Calculated properties

HSE run on (010) monoclinic VTiO4 surface (P21/m, #11), 11.0 Å film finished: ionization potential (IP) = 6.45 eV
LDA run on (11-20) CuPt-ordered In2PAs surface, 8.5 Å film (remark: doubtful: it includes the strain energy of another functional's geometry) finished: γ_surf = 0.68 J/m^2
r²SCAN+SOC run on orthorhombic SnNbTi2 (Ama2, #40), neutral titanium vacancy (site 1 of 2), 32-atom cell, from the pure elements (remark: doubtful: it includes the strain energy of another functional's geometry) finished: formation enthalpy = 1.81 eV
N12-SX run on monoclinic Ag2MgSiSSe3 (Cm, #8) finished: computed E_gap = 2.00 eV
GGA-PBEsol run on orthorhombic Al4RuNbTi2 (Pmmm, #47), tantalum-on-niobium substitution, 1 in 4 finished: N(E) within ~0.4 eV of EF = 0.642 states/eV per atom
PBEsol+D3 run on GaSF (Pnnm), sheet, 3 layers finished: EA = 5.10 eV
MACE-MPA-0+D3(BJ) (machine-learned potential) run on tetragonal In2CuAsS2 (I-4m2, #119) finished: VRH shear modulus G = 21.22 GPa, E_VRH = 57.48 GPa, elastic constant C11 = 101.9 GPa, elastic constant C12 = 41.95 GPa, elastic constant C13 = 56.72 GPa, elastic constant C33 = 77.66 GPa
r²SCAN+D3(BJ) run on In2Ga3AsSb4 (R3m), (11-20) surface, 8.8 Å film finished: ionization potential (IP) = 4.85 eV
GGA-PBEsol run on tetragonal Pu2O2ICl (P4mm, #99) finished: net spin moment = 1.67 Bohr magnetons per atom
HISS run on (010) orthorhombic CuRh5Y6 surface (Cmmm, #65), 14.3 Å film (remark: doubtful: it includes the strain energy of another functional's geometry) finished: γ_surf = 1.34 J/m^2
r²SCAN run on rhombohedral WGa3In3O12 (R3, #146) finished: computed maximum gap around the Fermi energy = 2.803 eV, computed E_LUMO − E_HOMO = 2.803 eV
GGA-PBEsol run on monoclinic Zn3HgBe2S6 (C2, #5) finished: heat of formation = -0.78 eV per atom
HSE run on (100) orthorhombic KHS surface (Cmcm, #63), 4.6 Å film finished: computed E_gap = 4.28 eV
r²SCAN+SOC run on tetragonal PtZnCaGe2 (I-4m2, #119) finished: N(E) within ~0.2 eV of EF = 0.315 states/eV per atom
LDA run on (101) tetragonal CuTiHf surface (P4/mmm, #123), 11.7 Å film finished: work function φ = 3.06 eV
SCAN+rVV10 run on Ni3C (R-3c), Si substituting for C, 1 in 8 (remark: doubtful: it includes the strain energy of another functional's geometry) finished: substitutional energy = 0.49 eV
LDA run on Ge3C2 (Imm2), (110) surface, 4.9 Å film (remark: doubtful) finished: work function φ = 4.95 eV
HSE run on (010) triclinic Sn2VBaF8 surface (P-1, #2), 11.0 Å film finished: EA = 2.00 eV
r²SCAN+SOC run on monoclinic Ta5C2N3 (Cm, #8) finished: N(E) within ~0.4 eV of EF = 0.448 states/eV per atom
TPSSh run on monoclinic HgTi2Br4 (C2/m, #12), neutral mercury on the titanium site, 28-atom cell (remark: doubtful: the k-mesh, or the interpolation on it, may be too coarse) finished: computed maximum gap around the Fermi energy = 1.111 eV, computed E_LUMO − E_HOMO = 1.111 eV, total spin magnetic moment of the cell = 2 Bohr magnetons, largest local spin magnetic moment μ_spin = 0.860 Bohr magnetons
HSE03 run on monoclinic BiY6Se5 (C2/m, #12), neutral nitrogen in an interstitial position, 36-atom cell finished: N(E) within ~0.4 eV of EF = 0.369 states/eV per atom
GGA-PBEsol run on (010) monoclinic HgCd4SeTe4 surface (Cm, #8), 4.5 Å film finished: EA = 3.54 eV
HSE run on CrMnCoSi (F-43m), (110) surface, 4.0 Å film finished: computed E_gap = 0.00 eV
r²SCAN run on tetragonal CuAg7 (I4/mmm, #139) finished: unit-cell parameter a = 4.070 Å, lattice parameter c = 16.02 Å
PET-MAD-S 1.6+D3(BJ) (machine-learned potential) run on TeAsCl (P3m1) finished: VRH shear modulus G = 17.77 GPa, E_VRH = 43.95 GPa, elastic constant C11 = 69.71 GPa, elastic constant C12 = 17.47 GPa, elastic constant C13 = 14.80 GPa, elastic constant C33 = 33.22 GPa
AM05 run on Ti4V3C3N4 (R3m) finished: N(E) within ~0.4 eV of EF = 0.503 states/eV per atom
HSE run on trigonal Al4GaIn3P8 (P3m1, #156), germanium-on-aluminum substitution (site 2 of 4), 1 in 12 finished: computed E_LUMO − E_HOMO = 0.000 eV, largest local spin magnetic moment μ_spin = 0.125 Bohr magnetons
r²SCAN run on orthorhombic GeSi9C2 (Pmm2, #25), phosphorus-on-silicon substitution (site 2 of 9), 1 in 36 finished: N(E) within ~0.4 eV of EF = 0.114 states/eV per atom
SCAN+rVV10 run on trigonal In6PtSr2 (P-3m1, #164) (remark: doubtful) finished: N(E) within ~0.2 eV of EF = 0.558 states/eV per atom
GGA-PBEsol run on (010) monoclinic ReCoSr2O6 surface (P21/c, #14), 5.5 Å film (remark: not the ground state) finished: largest local spin magnetic moment μ_spin = 1.904 Bohr magnetons
r²SCAN run on (100) tetragonal PtHf2Si2 surface (P4/mbm, #127), 12.6 Å film finished: work function φ = 3.62 eV
r²SCAN run on Cd5SSe3Te (R3m), (11-20) surface, 8.6 Å film finished: γ_surf = 0.31 J/m^2